{"formula": "K3Sr3GaSb4", "sg": "No. 186", "case": "121Sb Mössbauer spectroscopy", "xc": "r2SCAN+rVV10", "mean IS (vs. InSb) [mm/s]": 1.03}
{"formula": "ZrTiAuIn", "sg": "No. 99", "xc": "r2SCAN", "magnetisation μ0M [T]": 0.12, "spin polarization P at the Fermi energy [%]": 33}
{"formula": "Cu6Zn3Si", "sg": "P21/m", "xc": "r2SCAN", "number of electrons in occupied 3d states per Cu atom": 9.8, "normalized first moment of the occupied Cu 3d projected density of states about EF [eV]": -3.49, "number of electrons in occupied 3d states per Zn atom": 10, "normalized first moment of the occupied Zn 3d projected density of states about EF [eV]": -7.81, "number of electrons in occupied 3p states per Si atom": 3.4, "normalized first moment of the occupied Si 3p projected density of states about EF [eV]": -4.86}
{"formula": "FeNb3(PO4)6", "sg": "No. 146", "xc": "r2SCAN+U", "K/G": 1.62, "longitudinal sound velocity [km/s]": 6.27, "speed of sound (transverse waves) [km/s]": 3.65, "average sound velocity [km/s]": 4.05, "Debye temperature [K]": 499, "κ_min [W/(m·K)]": 1.3}